DFT results

transition-state theory on HSE06-D3(BJ)//r²SCAN+rVV10 run on a-HfO₂ slab with 6.7 surface OH per nm², reaction O-H* + SiMe2(NMe2)2 → O-SiMe2(NMe2)* + HNMe2 (SiMe2(NMe2)2 = bis(dimethylamino)dimethylsilane), 10 Pa gas pressure, 1.19 nm² cell (remark: r2SCAN+rVV10 missed its lab check on sticking probabilities; one patch of a glass that a learned potential made) finished: kB T² d ln k/dT for the reaction from the adsorbed state at 250 °C = 0.78 eV, decadic logarithm of the rate coefficient in s⁻¹ for reaction out of the adsorbed state at 250 °C = 3.4, log kb (base 10, backward reaction, s⁻¹) at 250 °C = 2.2, log10 of the reaction probability per impingement at T = 250 °C = -4.7
transition-state theory on r²SCAN+rVV10 run on amorphous Al2O3 with 7.2 OH per nm², reaction O-H* + MoO2Cl2 → O-MoO2Cl* + HCl at a full inhibitor layer of hexamethyldisilazane (bound by SiMe3(NHSiMe3) + H* → SiC3H9* + SiC3H11N; 2.7 per nm²), less one molecule per cell,, 1.11 nm² cell, gas at 10 Pa (remark: not checked against measurements; one patch of a glass that a learned potential made; the slab has a lower form; with estimated vibrations) finished: kB T² d ln k/dT for the reaction from the adsorbed state at 400 °C = 1.18 eV, log10 A (s⁻¹), reaction from the adsorbed state, 400 °C = 13.2, decadic logarithm of the rate coefficient in s⁻¹ for reaction out of the adsorbed state at 400 °C = 4.4, log kb (base 10, backward reaction, s⁻¹) at 400 °C = 8.7, kB T² d ln k_des/dT for the gaseous product at 400 °C = 0.37 eV, log10 of the attempt frequency for desorption of the volatile product in s⁻¹ at 400 °C = 15.6
transition-state theory on rev-vdW-DF2//r²SCAN+rVV10 run on amorphous WO₃ with an OH density of 4.1 nm⁻², as a model of native W oxide, reaction O-H* + Ru(dmpd)2 → O-Ru(dmpd)* + Hdmpd (Ru(dmpd)2 = bis(2,4-dimethylpentadienyl)ruthenium), 10 Pa gas pressure, 1.46 nm² cell (remark: this method missed its lab check on sticking probabilities; a lower path may exist; one patch of a glass that a learned potential made; the saddle may be that of another motion) finished: kB T² d ln k/dT for the reaction from the adsorbed state at 250 °C = 0.18 eV, decadic logarithm of the rate coefficient in s⁻¹ for reaction out of the adsorbed state at 250 °C = 11.4, log kb (base 10, backward reaction, s⁻¹) at 250 °C = 10.8, log10 of the reaction probability per impingement at T = 250 °C = 0.0
transition-state theory on optB88-vdW//r²SCAN+rVV10 run on bare W(110) slab, reaction HfCp(NMe2)3 → C11H22HfN3* + H* (by C-H scission; HfCp(NMe2)3 = (cyclopentadienyl)tris(dimethylamido)hafnium) at a full inhibitor layer of isopropanol (bound by iPrOH → C3H7O* + ½ H2; 4.0 per nm²), 10 Pa gas pressure, 1.48 nm² cell (remark: not checked against measurements; the top may be a constrained point on the way into the layer; with estimated vibrations) finished: kB T² d ln k/dT for the reaction from the adsorbed state at 250 °C = 2.02 eV, decadic logarithm of the rate coefficient in s⁻¹ for reaction out of the adsorbed state at 250 °C = -11.2, log kb (base 10, backward reaction, s⁻¹) at 250 °C = 7.8, log10 of the reaction probability per impingement at T = 250 °C = -22.3
transition-state theory on r²SCAN+rVV10 run on bare Ru(0001), reaction Ru(chd)(CO)3 → C9H7O3Ru* + H* (by C-H scission; Ru(chd)(CO)3 = tricarbonyl(1,3-cyclohexadiene)ruthenium) at a full inhibitor layer of bis(dimethylamino)dimethylsilane (bound by SiMe2(NMe2)2 → SiC6H17N2* + ½ H2; 1.9 per nm²), 1.57 nm² cell, gas at 10 Pa (remark: not checked against measurements; an unconfirmed saddle; the inhibitors move aside, over an unknown barrier; with estimated vibrations) finished: kB T² d ln k/dT for the reaction from the adsorbed state at 250 °C = 0.84 eV, log10 A (s⁻¹), reaction from the adsorbed state, 250 °C = 10.2, decadic logarithm of the rate coefficient in s⁻¹ for reaction out of the adsorbed state at 250 °C = 2.2, log10 of the reaction probability per impingement at T = 250 °C = -11.2
transition-state theory on rev-vdW-DF2//r²SCAN+rVV10 run on a-SiO₂ slab with 4.1 surface OH per nm², reaction O-H* + APTES → O-Si(OEt)2(C3H8N)* + EtOH (APTES = (3-aminopropyl)triethoxysilane), 10 Pa gas pressure, 1.45 nm² cell (remark: this method missed its lab check on sticking probabilities; a lower path may exist; one patch of a glass that a learned potential made; the slab has a lower form; with estimated vibrations) finished: kB T² d ln k/dT for the reaction from the adsorbed state at 250 °C = 1.15 eV, decadic logarithm of the rate coefficient in s⁻¹ for reaction out of the adsorbed state at 250 °C = 1.8, log kb (base 10, backward reaction, s⁻¹) at 250 °C = 7.0, log10 of the reaction probability per impingement at T = 250 °C = -4.7
transition-state theory on HSE06-D3(BJ)//r²SCAN+rVV10 run on pristine Si₀.₅Ge₀.₅(100) with tilted dimers in a p(2×2) arrangement, reaction SiHCl3 → SiHCl2* + Cl*, 10 Pa gas pressure, 1.22 nm² cell (remark: r2SCAN+rVV10 missed its lab check on sticking probabilities; a lower path may exist; one random arrangement of the alloy) finished: kB T² d ln k/dT for the reaction from the adsorbed state at 250 °C = 0.36 eV, decadic logarithm of the rate coefficient in s⁻¹ for reaction out of the adsorbed state at 250 °C = 8.4, log kb (base 10, backward reaction, s⁻¹) at 250 °C = -7.2, log10 of the reaction probability per impingement at T = 250 °C = -2.2
transition-state theory on r²SCAN+rVV10 run on bare Cu(100) slab, reaction HfCl4 → HfCl3* + Cl* at a full inhibitor layer of aniline (bound by aniline → C6H6N* + ½ H2; 3.9 per nm²), 10 Pa gas pressure, 1.01 nm² cell (remark: not checked against measurements; the inhibitors move aside, over an unknown barrier; the top may be a constrained point on the way into the layer; with estimated vibrations) finished: kB T² d ln k/dT for the reaction from the adsorbed state at 250 °C = 0.58 eV, log10 A (s⁻¹), reaction from the adsorbed state, 250 °C = 12.9, decadic logarithm of the rate coefficient in s⁻¹ for reaction out of the adsorbed state at 250 °C = 7.3, log kb (base 10, backward reaction, s⁻¹) at 250 °C = 7.5, log10 of forward reaction events per site per second at 250 °C, disregarding the reverse reaction = 0.0
transition-state theory on r²SCAN+rVV10 run on bare Mo(110) slab, reaction Mo(PhEt)2 → C16H19Mo* + H* (by C-H scission; Mo(PhEt)2 = bis(ethylbenzene)molybdenum) at a full inhibitor layer of aniline (bound by aniline → C6H6N* + ½ H2; 2.6 per nm²), less one molecule per cell,, 10 Pa gas pressure, 1.54 nm² cell (remark: not checked against measurements; a spectator ligand has slipped on or left its metal; with estimated vibrations) finished: kB T² d ln k/dT for the reaction from the adsorbed state at 250 °C = 0.04 eV, log10 A (s⁻¹), reaction from the adsorbed state, 250 °C = 13.1, decadic logarithm of the rate coefficient in s⁻¹ for reaction out of the adsorbed state at 250 °C = 12.7, log kb (base 10, backward reaction, s⁻¹) at 250 °C = 2.9
transition-state theory on optB88-vdW//r²SCAN+rVV10 run on amorphous MoO₃, OH coverage 4.1 nm⁻² (native MoOx model), reaction O-H* + MoO2Cl2 → O-MoO2Cl* + HCl at a full inhibitor layer of aniline (bound by aniline + OH* → C6H6N* + H2O; 2.7 per nm²), less one molecule per cell,, 10 Pa gas pressure, 1.46 nm² cell (remark: not checked against measurements; a structure isn't fully relaxed; from a constrained structure, not a true saddle; one patch of a glass that a learned potential made; with estimated vibrations) finished: kB T² d ln k/dT for the reaction from the adsorbed state at 400 °C = 0.94 eV, decadic logarithm of the rate coefficient in s⁻¹ for reaction out of the adsorbed state at 400 °C = 6.2, log kb (base 10, backward reaction, s⁻¹) at 400 °C = 9.2
transition-state theory on r²SCAN+rVV10 run on a-InGaZnO₄ slab with 6.9 surface OH per nm², reaction [C4H9S]* + HfCl4 → Cl* + [C4H9S]HfCl3 at a full inhibitor layer of butanethiol (bound by BuSH + OH* → C4H9S* + H2O; 5.2 per nm²), 10 Pa gas pressure, 1.16 nm² cell (remark: not checked against measurements; from a constrained structure, not a true saddle; one patch of a glass that a learned potential made; the slab has a lower form; with estimated vibrations) finished: kB T² d ln k/dT for the reaction from the adsorbed state at 250 °C = 0.30 eV, log10 A (s⁻¹), reaction from the adsorbed state, 250 °C = 13.1, decadic logarithm of the rate coefficient in s⁻¹ for reaction out of the adsorbed state at 250 °C = 10.2, log10 of the reaction probability per impingement at T = 250 °C = -3.9
transition-state theory on rev-vdW-DF2//r²SCAN+rVV10 run on a-TiO₂ slab with 4.1 surface OH per nm², reaction [C6H6N]* + MoCl5 → Cl* + [C6H6N]MoCl4 at a full inhibitor layer of aniline (bound by aniline + OH* → C6H6N* + H2O; 2.7 per nm²), 10 Pa gas pressure, 1.46 nm² cell (remark: not checked against measurements; from a constrained structure, not a true saddle; its electronic state is in doubt; one patch of a glass that a learned potential made; the products lie above the transition state; with estimated vibrations) finished: kB T² d ln k/dT for the reaction from the adsorbed state at 400 °C = 0.06 eV, decadic logarithm of the rate coefficient in s⁻¹ for reaction out of the adsorbed state at 400 °C = 12.7
transition-state theory on optB88-vdW//r²SCAN+rVV10 run on amorphous RuO₂ film on Ru(0001) bearing 3.8 OH/nm² (model of the native oxide on Ru), reaction HfCl4 → HfCl3* + Cl* at a full inhibitor layer of bis(dimethylamino)dimethylsilane (bound by SiMe2(NMe2)2 + H* → SiC4H12N* + C2H7N; 1.9 per nm²), less one molecule per cell,, 10 Pa gas pressure, 1.57 nm² cell (remark: not checked against measurements; its electronic state is in doubt; one patch of a glass that a learned potential made; with estimated vibrations) finished: kB T² d ln k/dT for the reaction from the adsorbed state at 250 °C = 0.07 eV, decadic logarithm of the rate coefficient in s⁻¹ for reaction out of the adsorbed state at 250 °C = 12.5, log kb (base 10, backward reaction, s⁻¹) at 250 °C = 3.7, log10 of the reaction probability per impingement at T = 250 °C = 0.0
transition-state theory on r²SCAN+rVV10 run on clean C54-TiSi₂(001), reaction C3H9Si* + H2O → C3H10Si + OH* at a full inhibitor layer of (dimethylamino)trimethylsilane (bound by SiMe3(NMe2) → SiC3H9* + C2H6N*; 1.3 per nm²), 10 Pa gas pressure, 1.57 nm² cell (remark: this method missed its lab check on layers' densities and losses; the slab has a lower form; with estimated vibrations) finished: kB T² d ln k/dT for the reaction from the adsorbed state at 250 °C = 0.45 eV, log10 A (s⁻¹), reaction from the adsorbed state, 250 °C = 12.3, decadic logarithm of the rate coefficient in s⁻¹ for reaction out of the adsorbed state at 250 °C = 7.9, log kb (base 10, backward reaction, s⁻¹) at 250 °C = 2.7, log10 of the reaction probability per impingement at T = 250 °C = -2.0
transition-state theory on HSE06-D3(BJ)//r²SCAN+rVV10 run on hydroxylated m-ZrO₂(1̄11) surface (4.5 bridging OH/nm²), reaction O-H* + HfCl4 → O-HfCl3* + HCl at a full inhibitor layer of butanal (bound by butanal + H* → C4H9O*; 3.0 per nm²), less one molecule per cell,, 10 Pa gas pressure, 1.33 nm² cell (remark: not checked against measurements; from a constrained structure, not a true saddle; the true top may be higher; with estimated vibrations) finished: kB T² d ln k/dT for the reaction from the adsorbed state at 250 °C = 0.51 eV, decadic logarithm of the rate coefficient in s⁻¹ for reaction out of the adsorbed state at 250 °C = 8.2, log10 of the reaction probability per impingement at T = 250 °C = 0.0
transition-state theory on optB88-vdW//r²SCAN+rVV10 run on clean TiN(100) surface, reaction [C2H5O]* + Ru(PhEt)(Et-chd) → [C2H5O]Ru(PhEt)* + Et-chd (Ru(PhEt)(Et-chd) = (1-ethyl-1,4-cyclohexadiene)(ethylbenzene)ruthenium) at a full inhibitor layer of ethanol (bound by EtOH → C2H5O* + ½ H2; 6.7 per nm²), less one molecule per cell,, 10 Pa gas pressure, 1.78 nm² cell (remark: not checked against measurements; from a constrained structure, not a true saddle; its electronic state is in doubt; with estimated vibrations) finished: kB T² d ln k/dT for the reaction from the adsorbed state at 250 °C = 4.07 eV, decadic logarithm of the rate coefficient in s⁻¹ for reaction out of the adsorbed state at 250 °C = -25.3
transition-state theory on ωB97M-V//r²SCAN+rVV10 run on amorphous Ta2O5 with 4.7 OH per nm², reaction [C2H5O]* + MoO2Cl2 → Cl* + [C2H5O]MoO2Cl at a full inhibitor layer of ethanol (bound by EtOH + OH* → C2H5O* + H2O; 4.7 per nm²), 1.27 nm² cell, gas at 10 Pa (remark: not checked against measurements; from a constrained structure, not a true saddle; one patch of a glass that a learned potential made; the products lie above the transition state; the slab has a lower form; with estimated vibrations) finished: kB T² d ln k/dT for the reaction from the adsorbed state at 400 °C = 0.35 eV, decadic logarithm of the rate coefficient in s⁻¹ for reaction out of the adsorbed state at 400 °C = 10.6, log10 of the reaction probability per impingement at T = 400 °C = -1.1
transition-state theory on rev-vdW-DF2//r²SCAN+rVV10 run on model native oxide of Cu: Cu₂O(100), bridging OH coverage 5.6 per nm², reaction O-H* + MoCl5 → O-MoCl4* + HCl at a full inhibitor layer of acetic acid (bound by AcOH + OH* → C2H3O2* + H2O; 5.6 per nm²), less one molecule per cell,, 10 Pa gas pressure, 1.43 nm² cell (remark: not checked against measurements; an unconfirmed saddle; with estimated vibrations) finished: kB T² d ln k/dT for the reaction from the adsorbed state at 400 °C = 1.09 eV, decadic logarithm of the rate coefficient in s⁻¹ for reaction out of the adsorbed state at 400 °C = 5.1, log10 of the reaction probability per impingement at T = 400 °C = -7.1
transition-state theory on r²SCAN+rVV10 run on 2×1-reconstructed Si(100) with both atoms of each dimer terminated by one Cl apiece, reaction Cl* + B2H6 → H* + B2H5Cl, 10 Pa gas pressure, 1.18 nm² cell (remark: this method missed its lab check on sticking probabilities) finished: kB T² d ln k/dT for the reaction from the adsorbed state at 250 °C = 1.80 eV, log10 A (s⁻¹), reaction from the adsorbed state, 250 °C = 11.2, decadic logarithm of the rate coefficient in s⁻¹ for reaction out of the adsorbed state at 250 °C = -6.2, log kb (base 10, backward reaction, s⁻¹) at 250 °C = -3.9, log10 of the reaction probability per impingement at T = 250 °C = -19.6
transition-state theory on rev-vdW-DF2//r²SCAN+rVV10 run on a-Si₂N₂O with NH₂, OH and NH surface densities of 1.7, 3.4 and 3.4 nm⁻², reaction O-H* + MoCl5 → O-MoCl4* + HCl at a full inhibitor layer of (dimethylamino)trimethylsilane (bound by SiMe3(NMe2) + H* → SiC3H9* + C2H7N; 2.5 per nm²), less one molecule per cell,, 10 Pa gas pressure, 1.18 nm² cell (remark: not checked against measurements; an unconfirmed saddle; its edge-sharing tetrahedra may be unusually reactive; one patch of a glass that a learned potential made; the slab has a lower form; with estimated vibrations) finished: kB T² d ln k/dT for the reaction from the adsorbed state at 400 °C = 0.56 eV, decadic logarithm of the rate coefficient in s⁻¹ for reaction out of the adsorbed state at 400 °C = 5.2, log kb (base 10, backward reaction, s⁻¹) at 400 °C = -1.5, log10 of the reaction probability per impingement at T = 400 °C = -7.9
transition-state theory on HSE06-D3(BJ)//r²SCAN+rVV10 run on amorphous Si3N4 with 4.3 NH2 and 4.3 NH per nm², carrying the product of N-H* + Ru(EtCp)(dmpd) → N-Ru(EtCp)* + Hdmpd, reaction Ru(EtCp)* + H2 → RuH(EtCp)* + H* (with that H on an atom that held the fragment), 10 Pa gas pressure, 1.16 nm² cell (remark: not checked against measurements; a higher saddle may lie on the way; an unconfirmed saddle; from a constrained structure, not a true saddle; includes a rearrangement of the surface; its edge-sharing tetrahedra may be unusually reactive; one patch of a glass that a learned potential made; the precursor's own reaction is doubtful; the reference surface relaxed to a lower form; the slab has a lower form) finished: kB T² d ln k/dT for the reaction from the adsorbed state at 250 °C = 0.77 eV, decadic logarithm of the rate coefficient in s⁻¹ for reaction out of the adsorbed state at 250 °C = 5.5, log10 of forward reaction events per site per second at 250 °C, disregarding the reverse reaction = -2.8